Calculated properties

| compound | system | theory | remark | initial-state O 1s binding-energy shift (relative to its element's mean in the defect-free film) [eV] | initial-state O 1s binding-energy shift (relative to the same atom without the defect) [eV] |
|---|---|---|---|---|---|
| amorphous Ga-Zn-O with Ga:Zn = 5:1 | O atom (bonded to 2 Ga and 1 Zn; 2.68 Å from the defect) at an O vacancy (charge +2; the missing O was bonded to 2 Ga and 2 Zn; nearest metals Ga at 2.2 Å, Ga at 2.4 Å, Zn at 2.5 Å, Zn at 2.8 Å and Ga at 3.4 Å) | r²SCAN | not checked against measurements; a learned potential made the glass; without the cell's charged background, about 0.2 eV higher per unit of positive charge; with the core hole its sign may differ | 0.39 | 0.86 |